According to GGA-PBEsol, Rb2Pb2S3 (C2/m) has a bulk modulus of 15 GPa.

According to DFT-LDA, monoclinic Nb2TaTe6H3 (Cm) has a volume per atom of 19.0 Å3/atom.

At the r²SCAN level, tetragonal ordered Mg0.5Zn0.5Lu (P4/mmm) shows a lowest zone-center optical phonon frequency (negative if imaginary) of 79.99 1/cm, a phonon-limited basal-plane resistivity at 300 K of 31.08 micro-ohm cm, a c-axis resistivity due to electron-phonon scattering at 300 K of 26.53 micro-ohm cm, an electron-phonon coupling strength λ of 0.365 and a 300 K electron mean free path of 5.069 nm.

At the MGGAC level, trigonal Ga2Cu2ScY (P-3m1) shows a density of states within about 0.2 eV of the Fermi energy of 0.383 states/eV per atom.

According to GGA-PBEsol, trigonal Zn5CdS4Te2 (P3m1) (remark: without LO-TO splitting) has a highest optical phonon frequency at Γ of 329 1/cm.

At the HSE level, hexagonal BiAgBa (P6_3/mmc) (remark: without LO-TO splitting) shows a highest optical phonon frequency at Γ of 123 1/cm.

According to r²SCAN, clinopyroxene MgGeO3 (C2/c) has an average bond length from Mg to its 6 closest atoms of 2.095 Å.

At the r²SCAN level, tetragonal Cr3V2 (I4/mmm) shows a formation energy from the elements of 0.06 eV atom⁻¹.